According to r2SCAN+D3(BJ), rhombohedral Sr2AuO2I [R-3m] (remark: doubtful) has a directionally averaged hole effective mass (harmonic mean) of 6.439 m_0.